First-principles data

[DFT-r2SCAN] fct CoPt, spins alternating (001) planes (remark: doubtful: it includes the strain energy of another functional's geometry): ΔE vs. the FM-initialized calculation = 21.88 meV per Co atom